Computed values

We ran TASK on an interfacial N dangling bond backed by two Ga and one Al, with F added, in Si₃N₄ on the polar faces of Al₀.₂₅Ga₀.₇₅N (d = 1.1 Å into Al₀.₂₅Ga₀.₇₅N, interface 2: N-polar Al₀.₂₅Ga₀.₇₅N(000-1)/Si₃N₄) (remark: one site in one model; one charge is only metastable; a lower structure may be missing; a nearby site is lower; a lower state of another sort isn't counted; involves a charge at which the stack's own anions bond to each other; the carrier is trapped on other atoms nearby; the same calculation in HSE06 missed its lab check) and found that its (+3/+2) charge transition level above the VBM of Al₀.₂₅Ga₀.₇₅N is -1.25 eV.